Simulation summary

We ran r2SCAN meta-GGA on Al2Ru2Ca2SrB (P4/mmm) and found that its shear modulus is 38.5 GPa and its elastic modulus (E) is 91.1 GPa.

We ran r2SCAN+rVV10 on Zn3MgSe4 (I-42m) and found that its shear modulus is 25 GPa and its elastic modulus (E) is 67 GPa.

We ran r2SCAN meta-GGA on In3Zn10Au14Li (P1) and found that its shear modulus is 24 GPa and its elastic modulus (E) is 68 GPa.

When Ba7KSb3Te3 (R3) is calculated with r2SCAN+rVV10, the shear modulus is 18 GPa and the elastic modulus (E) is 45 GPa.

We ran DFT (PBEsol) on Bi2Pd3S2 (I2_13) and found that its shear modulus is 16 GPa and its elastic modulus (E) is 44 GPa.

We ran r2SCAN meta-GGA on RhZnTlSe3 (R3m) and found that its shear modulus is 29 GPa and its elastic modulus (E) is 76 GPa.

When NbNCl2 (C2/m) is calculated with r2SCAN+rVV10, the shear modulus is 18 GPa and the elastic modulus (E) is 44 GPa.

We ran r2SCAN meta-GGA on CoB (Pnma) and found that its shear modulus is 164 GPa and its elastic modulus (E) is 422 GPa.

When CaGaAlO4 (Imma) is calculated with r2SCAN meta-GGA, the shear modulus is 46 GPa and the elastic modulus (E) is 126 GPa.

We ran r2SCAN+rVV10 on Ca3Mg3Te2O12 (R3) and found that its shear modulus is 56 GPa and its elastic modulus (E) is 144 GPa.

When Ta2HfC2 (R-3m) is calculated with r2SCAN meta-GGA, the shear modulus is 175 GPa and the elastic modulus (E) is 430 GPa.

When PrC12Br2 (C2/m) is calculated with r2SCAN+rVV10, the shear modulus is 64 GPa and the elastic modulus (E) is 156 GPa.